Calculated properties

GGA-PBEsol run on IrKTe2 (space group P6_3/mmc) finished: volume per atom = 28 Å³/atom
PET-OMat-S (machine-learned potential) run on IrNi2GaB (space group P4/mmm) finished: C44 = 22.74 GPa, Poisson's ratio (Voigt–Reuss–Hill average) = 0.380
vdW-DF3-opt2 run on ZnCd2Mg2Se5 (space group Imm2) finished: hole effective mass mh* harmonically averaged over directions = 0.666 m0
PBEsol+D3 run on MgZn5S3Se3 (space group P3m1) finished: volume per atom = 21 Å³/atom
TM run on Al4Ga2N3As3 (space group Cm), uniaxial ε_[100] = +1.6%, ε⊥ = 0 finished: calculated E_gap = 0.0 eV
r2SCAN meta-GGA run on Al5C3N (space group P6_3mc), +0.5% uniaxial strain parallel to [11-20] finished: average transverse strain = -0.106 %
GGA-PBEsol run on Al7P2As4Sb (space group R3m) (remark: doubtful: the gap is so narrow that the bands may be inverted) finished: hole effective mass mh* harmonically averaged over directions = 0.288 m0
DFT-LDA run on GaInSe2 (space group R3m) finished: enthalpy of formation = -0.5 eV atom⁻¹
GGA-PBEsol run on La2P (space group Pnnm) finished: bulk resistivity at room temperature = 102 μΩ cm
GGA-PBEsol run on NaK3Rb2O2Te (space group Pmm2) finished: calculated minimum vertical band gap = 0.640 eV
optB88-vdW run on Cd4Se3Te (space group Pmmm) (remark: doubtful: it includes the strain energy of another functional's geometry) finished: enthalpy of formation = -0.4 eV atom⁻¹
MACE-MPA-0 (machine-learned potential) run on In3RhGa2 (space group Immm) finished: enthalpy of formation = -0.2 eV atom⁻¹
HSE06+D3 run on In2SeS (space group P3m1) finished: calculated minimum vertical band gap = 1.503 eV
GGA-PBEsol run on W3TaN4 (space group Cmm2) finished: θD^el = 532.2 K
TM run on CdAl3N (space group Pm-3m) finished: volume per atom = 14 Å³/atom
GGA-PBEsol run on AlIn2Y (space group P4/mmm) finished: frequency of the lowest Γ-point optical mode (negative values denote imaginary frequencies) = 96.77 cm⁻¹, phonon-limited basal-plane resistivity at 300 K = 11.69 μΩ cm, phonon-limited electrical resistivity ρc at 300 K = 13.62 μΩ cm, λe-ph = 0.412, mean free path le of conduction electrons at 300 K = 10.22 nm
r2SCAN meta-GGA run on W2CoPt (space group Pmm2) finished: volume per atom = 14 Å³/atom
rVV10 run on InHS (space group P-1) finished: calculated E_gap = 1.3 eV
SCAN run on ZnCaBaAs2 (space group Cmc2_1) (remark: doubtful: it includes the strain energy of another functional's geometry) finished: enthalpy of formation = -1.1 eV atom⁻¹
HSE06 hybrid DFT run on Sn2Cu2Sr (space group C2/m), -1% uniaxial strain parallel to [001] finished: average DOS within approximately ±0.2 eV of the Fermi level = 0.321 states/eV per atom, energy relative to the unstrained structure = 1.034 meV/atom, uniaxial stress (tension positive) = -1.176 GPa
AM05+SOC run on Ni2LaSi2 (space group I4/mmm) finished: average DOS within approximately ±0.2 eV of the Fermi level = 0.799 states/eV per atom
r2SCAN+rVV10 run on CdSe (cadmium selenide) (space group R3m), uniaxial ε_[1-100] = -3%, ε⊥ = 0 finished: calculated minimum vertical band gap = 1.012 eV; vs measured: unstrained CdSe (P63mc): band gap 1.7 eV (300 K)
r2SCAN+SOC run on ZnTi5 (space group P-6m2) finished: volume per atom = 17 Å³/atom
r2SCAN meta-GGA run on PbSnSi2O8 (space group C2/m) finished: hole effective mass mh* harmonically averaged over directions = 1.460 m0